Computed values

At the PET-MAD-S 1.6 (machine-learned potential) level, Li2BaSrBr6 (P4/mmm) shows an enthalpy of formation of -2.2 eV per atom.
According to PET-MAD-S 1.6 (machine-learned potential), LuTlTe2 (I4/mcm) has an enthalpy of formation of -1.0 eV per atom.
According to PBE, a two-dimensional (2D) nanosheet of Sc4S3Se3 has an enthalpy of formation of -1.7 eV per atom.
As measured, MgZn2 (MgZn2 type (C14), P63/mmc) has a formation enthalpy of -32.7 kJ/mol (298 K). According to SevenNet-l3i5 (machine-learned potential), C15 MgZn2 (Fd-3m) has an enthalpy of formation of -0.1 eV per atom.